Computed values

hybrid DFT (HSE06) run on Ag2Zn2TeO6 [C2/m, no. 12], at 4 GPa finished: calculated band gap Eg = 2.1 eV
MACE-MPA-0 (machine-learned potential) run on MoCr7 [I4/mmm, no. 139], -2% biaxial strain in the (001) plane finished: mean atomic volume = 12 A^3/atom
hybrid DFT (HSE06) run on MgPb5SSe5 [P2/m], +3% biaxial strain in the (001) plane finished: mean atomic volume = 28 A^3/atom
PBEsol+DMFT run on HfZr2Ta3Mn6 [Cmmm, no. 65] finished: largest long-lived d-shell local moment in the paramagnetic state = 0.331 μB, max. d-shell μ_inst = 1.869 μB, mass enhancement factor = 1.366
OFR2 run on SrTl2O2 [R-3m] (remark: doubtful) finished: harmonic average of the effective mass of holes over crystal directions = 0.685 m_e
r²SCAN-L run on NbV2In3 [C2/m, no. 12] finished: D(E) averaged from about 0.2 eV below to about 0.2 eV above EF = 0.840 states/eV per atom
r²SCAN+rVV10+SOC run on TaIr5 [Cmmm, no. 65], +0.75% biaxial strain in the (001) plane finished: mean atomic volume = 15 A^3/atom
DFT (LDA) run on Ca2MgTe3 [P-3m1, no. 164] finished: harmonic average of the effective mass of holes over crystal directions = 0.318 m_e